Crystal; Symmetry; Case; Method; Result
Fe5Co2; Fmmm; +1.2% biaxial strain in the (001) plane ({110} of the parent cubic lattice); LDA; "D(E) averaged from about 0.4 eV below to about 0.4 eV above E_F 1.112 states/eV per atom; spin polarisation of the electronic states near the Fermi level -20.06 %; highest spin magnetic moment among all atomic sites 2.564 μB"
Ga5As3Sb2; C2; -; PBE; "a-axis lattice constant 13.24 Å; b 5.940 Å; c lattice constant 9.368 Å; mass density 5.192 g/cm3; mean nearest-neighbour distance 2.534 Å; β (conventional cell) 134.8 degrees"
Lu2YN3; Immm; -; PBE; average volume per atom 13.9 A^3/atom
LiInO2 (lithium indium oxide); I4_1/amd; (110) surface plane, slab thickness = 6.1 Å; rVV10; EA 4.09 eV